First-principles data

## Mg$_{2}$Mo$_{3}$O$_{8}$ (#186), Mo-site Ag, 1 in 6
r2SCAN meta-GGA results
remark: doubtful: this method may have relaxed the cell to another structure than the given one
lattice constant a: 5.918 Å
lattice constant c: 9.989 Å
mean distance from the doped site to its 6 nearest neighbours: 2.245 Å
change in volume per atom: 0.860 %

## Mg2Cd4Se5Te (Cm)
PET-OMAD-S (machine-learned potential) results
bulk modulus: 47 GPa

## GdDyV$_{2}$O$_{8}$ (#119)
HSE06 hybrid DFT results
largest spin moment on one atom: 6.843 μB

## ordered AlSb$_{0.75}$P$_{0.25}$ (#215), Sb-site Te, 1 in 24
r2SCAN meta-GGA results
lattice constant a: 6.000 Å
mean distance from the doped site to its 4 nearest neighbours: 2.742 Å
change in volume per atom: 0.091 %

## RuRhZnSn (#216), Zn-site Ag, 1 in 8
HISS results
density of states within about 0.4 eV of the Fermi level: 0.238 states/eV per atom

## Ti$_{3}$Mo$_{2}$Ni (#123), neutral vacancy on the Ti sublattice (8-fold site), 24-atom cell, from the pure elements
PET-OMat-S (machine-learned potential) results
formation energy: 3.84 eV

## Cu$_{2}$Zn$_{3}$ (#43)
HSE06 hybrid DFT results
remark: doubtful: it includes the strain energy of another functional's geometry
formation energy: -0.06 eV/atom
measured: Cu2Zn3 (phase not stated): formation enthalpy = -16 kcal/mol (298 K)

## PtZn$_{7}$ (#225), neutral antisite Zn on the Pt sublattice, 32-atom cell, Zn-rich
HSE06 hybrid DFT results
remark: doubtful: it includes the strain energy of another functional's geometry
formation energy: 0.59 eV